According to HSE06 with spin–orbit coupling, Sn_Si at the a-Co0.50Si0.50/Si contact (plane 2, site 1, 4 Si neighbours, sample 4) has a segregation energy with respect to a bulk site of 0.01 eV and a ΦBn shift of -0.01 eV.
According to r2SCAN, the Σ19(116) GB of Mo decorated with O in interstice 1 has a grain boundary expansion of 0.387 Å and a grain boundary specific resistivity of 0.929 fΩ m².
According to r2SCAN (our DFT code, on VASP's structure), Sn for Si in plane 4 (site 1, with 4 Si as neighbours) at a contact of amorphous Ti0.50Si0.50 on Si, sample 14 has a segregation energy with respect to a bulk site of -0.06 eV and a ΦBn shift of 0.015 eV.
At the r2SCAN (VASP, unrelaxed, k points: 2) level, the C-doped a-Ti0.62(Si,Ge)0.38/Si0.5Ge0.5 contact (sample 1, dopant on Ge site 2 in plane 2, with 2 Ge and 2 Si neighbors) shows a segregation energy with respect to a bulk site of 0.1 eV and a ΦBn shift of -0.01 eV.
According to r2SCAN, Se for Ge in plane 1 (site 7, with 3 Ti, 2 Ge and 1 Si as neighbours) at a contact of amorphous Ti0.50(Si,Ge)0.50 on Si0.5Ge0.5, wide sample 3 has a ΔV (doped − undoped) of 2.49 Å3, a residual energy following removal of the dopant impurity of 0.00080 eV and an absolute residual volume change after dopant removal of 0.014 Å3.
According to the mean of r2SCAN and BEEF-vdW, chemisorbed O on 1 ML W/Mo(110) strained by -3% has an E_ads(O) at 1/4 ML of -3.93 eV and a layer inversion energy for the two outermost layers under adsorbed oxygen of -0.12 eV/atom.
At the CCSD(T) (PySCF, basis: def2-TZVPD, threshold: 0.0001) level, HCOF leaving (H3C)3Si-OCHF2 shows an energy barrier of 1.548 eV.
According to the mean of r2SCAN and BEEF-vdW, oxygen on Ru_ML/Pt(111) exposed to 3 L O2 at 600 K has a differential adsorption energy of atomic oxygen at the coverage reached of -3.05 eV and an average E_ads of O of -3.06 eV.
According to kinetic Monte Carlo on r2SCAN (VASP), oxygen on the (111) face of palladium after a 30-langmuir dose of O2 at 200 K has a surface coverage of O atoms of 0.19 ML.
At the the mean of r2SCAN and BEEF-vdW level, the O/Pd(1 ML)/Pt/Pd(111) system subjected to +1% strain shows an E_ads(O) at 1/4 ML of -1.38 eV, a wavenumber of the perpendicular mode of adsorbed O at 1/4 ML of 453 cm^-1 and a layer inversion energy for the two outermost layers under adsorbed oxygen of 0.10 eV/atom.
According to r2SCAN (VASP, relaxed), Se in a void of the film (site 2, with 2 Ti and 6 Si as neighbours) at a contact of amorphous Ti0.50Si0.50 on Si, sample 1 has a segregation energy with respect to a bulk site of -1.83 eV, a ΦBn shift of 0.06 eV and a ΔV (doped − undoped) of 13.1 Å3.
At the r2SCAN (our DFT code, unrelaxed) level, B in a void of the film (site 3, with 1 Ti, 2 Ge and 1 Si as neighbours) at a contact of amorphous Ti0.50(Si,Ge)0.50 on Si0.5Ge0.5, sample 4 shows a segregation energy with respect to a bulk site of 0.42 eV and a ΦBn shift of 0.001 eV.
At the r2SCAN (VASP, on a learned potential's structure, cutoff ev: 450, mesh ang: 32, semicore: True) level, a Σ19(116) grain boundary in Mo with O in hole 3 and S for its roomy atom and O for its tight atom shows an energy of segregation per defect of -2.14 eV and a grain boundary energy of -1.20 J m⁻².
At the r2SCAN level, the B-decorated Σ3(111) boundary in Ir (interstitial position 1, 2× supercell) shows a grain boundary expansion of 0.630 Å and a grain boundary specific resistivity of 0.45 fΩ m².
According to PET-MAD (a learned potential, grain ang: 16, relaxed ang: 12), a Σ19(331) grain boundary in Cu (structure 2) with O at interstitial site 1 has an energy of segregation per defect of -0.88 eV, a grain boundary energy of 0.59 J m⁻² and a grain boundary expansion of 0.398 Å.
At the r2SCAN (our DFT code, on a learned potential's structure, mesh ang: 32, spin orbit: True) level, the W Σ3(111) GB, configuration 2, with a tight-site vacancy shows an energy of segregation per defect of -4.35 eV.